{"compound": "Ca3ZnO4", "space_group": "I-43m, No. 217", "system": "compare: mixture", "method": "LDA", "LDA equilibrium volume [Å^3/atom]": 12.07, "LDA formation energy [eV/atom]": -2.858}
{"compound": "MgNi2Ga", "space_group": "Fm-3m, No. 225", "system": "compare: mixture", "method": "LDA", "LDA equilibrium volume [Å^3/atom]": 11.98, "LDA formation energy [eV/atom]": -0.364}
{"compound": "Lu14Si14O47", "space_group": "Cm, No. 8", "system": "compare: mixture", "method": "LDA", "LDA equilibrium volume [Å^3/atom]": 12.35, "LDA formation energy [eV/atom]": -3.483}
{"compound": "HfNiAs", "space_group": "R3m", "system": "compare: structure", "method": "LDA", "LDA equilibrium volume [Å^3/atom]": 15.05, "LDA formation energy [eV/atom]": -0.827}
{"compound": "Fe2GaB2", "space_group": "Cmmm, No. 65", "system": "compare: mixture", "method": "LDA", "LDA equilibrium volume [Å^3/atom]": 8.57, "LDA formation energy [eV/atom]": -0.287, "LDA max. site moment [Bohr magnetons]": 0.00}
{"compound": "Zn47Cr15Zr2N64", "space_group": "Cm, No. 8", "system": "compare: mixture", "method": "LDA", "LDA equilibrium volume [Å^3/atom]": 10.96, "LDA formation energy [eV/atom]": -0.422}
{"compound": "antiperovskite La3AlC", "system": "compare: mixture", "method": "LDA", "LDA equilibrium volume [Å^3/atom]": 26.36, "LDA formation energy [eV/atom]": -0.130}
{"compound": "ScZrRuCu", "space_group": "P4/nmm, No. 129", "system": "compare: mixture", "method": "LDA", "LDA equilibrium volume [Å^3/atom]": 16.15, "LDA formation energy [eV/atom]": -0.410}
{"compound": "Tl2Ag2HfTe4", "space_group": "P42/mcm, No. 132", "system": "compare: mixture", "method": "LDA", "LDA equilibrium volume [Å^3/atom]": 29.89, "LDA formation energy [eV/atom]": -0.317}
{"compound": "Ba3In2N4", "space_group": "C2/c, No. 15", "system": "compare: mixture", "method": "LDA", "LDA equilibrium volume [Å^3/atom]": 18.96, "LDA formation energy [eV/atom]": -0.537}
{"compound": "Ca5Te3", "space_group": "I4/mmm, No. 139", "system": "compare: mixture", "method": "LDA", "LDA equilibrium volume [Å^3/atom]": 33.83, "LDA formation energy [eV/atom]": -1.190, "LDA max. site moment [Bohr magnetons]": 0.00}
{"compound": "FeCoAs", "space_group": "F-43m, No. 216", "system": "compare: mixture", "method": "LDA", "LDA equilibrium volume [Å^3/atom]": 12.95, "LDA formation energy [eV/atom]": -0.069, "LDA max. site moment [Bohr magnetons]": 2.54}